With LDA, we obtain for RbSnInBr4Cl2 (space group C2) (-1.6% biaxial strain in the (001) plane) a calculated band gap of 1.9 eV.
Calculations on AuNO2F6 (space group P2/m) (at 1.5 GPa) with HSE06+D3(BJ) yield a calculated band gap of 4.3 eV.
With MS2, we obtain for MgIn2Te4 (space group I4/m) a calculated band gap of 1.2 eV.
Calculations on TiGeO4 (space group I-4m2) (-1.2% biaxial strain in the (001) plane) with HSEsol yield a calculated band gap of 4.1 eV.
With HSE06, we obtain for BaIr2Ni (space group R-3m) a calculated band gap of 0.0 eV.
With HSEsol, we obtain for fluorite-type PtIn2 a calculated band gap of 0.0 eV.
With PBEsol, we obtain for ordered Hg0.2Zn0.8S (space group I-4) (+0.8% biaxial strain in the (001) plane) a calculated band gap of 1.3 eV.
Calculations on W2Ti3C5 (space group P-6m2) with PBEsol+DMFT yield a calculated band gap of 0.0 eV.
With PBEsol, we obtain for Cr3Co6In2Ga (space group Immm) a calculated band gap of 0.0 eV.
With r2SCAN, we obtain for IrNiCu (space group I4mm) (at 2.5 GPa) a calculated band gap of 0.0 eV.
Calculations on Mn3ZnC (space group Pm-3m) (+1.2% biaxial strain in the (110) plane) with PBEsol yield a calculated band gap of 0.0 eV.
Calculations on AgInGa (space group Ima2) with HSE06 yield a calculated band gap of 0.0 eV.
With HISS, we obtain for FrFeF6 (space group R-3) a calculated band gap of 4.9 eV.
Calculations on Y3ScC2S2 (space group P3m1) with LDA yield a calculated band gap of 0.0 eV.
With HSE06, we obtain for Pd2AgZn (space group P4/mmm) a calculated band gap of 0.0 eV.
With HSE06, we obtain for Pb2Sn3HgS6 (space group Cm) a calculated band gap of 1.1 eV.